Task: estimate the r2SCAN result for Bi3Re3O11 in Pn-3.
Answer: ρ 10.95 g/cm³, E_compound − E_competing phases 20 meV atom⁻¹, crystal binding energy relative to isolated atoms 5.09 eV per atom and DOS at the Fermi level 0.08 per eV per atom

Q: What does HSE06 give for ZnGa2SnN4 in I-4 (temperature: 300, grain: 20)?
A: The lattice thermal cond. κ_latt ∥ c (T = 300 K, HSE06, Boltzmann eq.) is 66.67 W/m-K.

Q: What does r²SCAN+rVV10 give for SnO in R3?
A: The ρ is 6.10 g/cm³ and the crystal binding energy relative to isolated atoms is 4.49 eV per atom.
As measured, SnO (P4/nmm) has a cohesive energy of 4.3 eV per atom (heat of atomization of crystalline solid). As measured, SnO (tP4, P4/nmm) has a density of 6.45 g/cm³.

Q: What does r2SCAN give for CdZn2Ge3As2P4(010) in Fdd2?
A: The IP is 5.5 eV.

Task: estimate the r²SCAN+U result for LuVO3 in Pnma.
Answer: highest magnetic moment on any atom 1.52 Bohr magnetons, magnetic polarization J 0.43 T and energy advantage of parallel spin alignment over the best alternative arrangement 5 meV per magnetic atom
As measured, it has an ordered moment of 1.18 μB (distorted perovskite, for V, 4.2 K, neutron diffraction).

Task: estimate the HSE06+MBD-FI result for ZrMo8O26 in P-1 (scheme: MBD-FI, parts: layers).
Answer: interlayer binding energy (HSE06+MBD-FI) 29.9 meV Å⁻²

Q: What does Boltzmann equation in PET-MAD, on a structure that the potential relaxed and DFT didn't give for Zn2AsI in I-42d (temperature: 300)?
A: The isotropic average of the lattice thermal conductivity κ_l at room temperature from MLP-based BTE calculations is 0.82 W/m-K, the phonon thermal conductivity in the direction of highest conductivity at room temperature from Boltzmann transport calculations with an ML potential is 0.88 W/m-K, the lattice thermal conductivity along the least conductive direction at room temperature (BTE, machine-learned potential) is 0.79 W/m-K, the ratio of largest to smallest principal lattice thermal conductivity at room temperature from the phonon Boltzmann equation with a machine-learnt potential is 1.12, the average lattice thermal conductivity without isotope scattering at room temperature from the Boltzmann transport equation with a machine-learned interatomic potential is 0.82 W/m-K and the average phonon linewidth-to-frequency ratio at room temperature from the Boltzmann transport equation with a machine-learned interatomic potential is 6.08 %.

Q: What does r2SCAN give for AlBO3(10-1) in P21/c?
A: The γ_surf is 1.4 J/m².

Q: What does r2SCAN give for Zr2CoCuSn2 in P-4m2?
A: The enthalpy of formation is -0.5 eV per atom.

Task: estimate the r²SCANh result for Sr3W2O9 in C2.
Answer: computed minimum vertical gap between the valence and conduction bands 4.08 eV and ρ 7.17 g/cm³

Q: What does PBEsol give for TiTa3N4(40-41) in P-6m2?
A: The γ_surf is 2.9 J/m².

Q: What does r2SCAN give for the (10-10) surface of Dy3Ga2Sn3 in P-62m?
A: The γ_surf is 1.0 J/m².

Task: estimate the r2SCAN result for ErGa7 in Fm-3m.
Answer: ρ 7.33 g/cm³ and DOS at the Fermi level 0.477 per eV per atom

Task: estimate the r²SCAN+rVV10 result for K2PdP2(130) in Cmcm (remark: may be polar).
Answer: γ_surf 0.6 J/m²

Q: What does r²SCAN+rVV10 give for LiMoOBr2F3(1-11) in P-1 (remark: perhaps lowered by a distortion)?
A: The γ_surf is 0.1 J/m².

Q: What does HSE06+D3 give for AgHg2GaTe4 in Pmn21?
A: The volume is 31 Å3/atom.